Computed values

Crystal & Symmetry & Functional & Formation energy [eV/atom] \\
\hline
Ag12PtNi & P-1 & GGA-PBEsol & 0.05 \\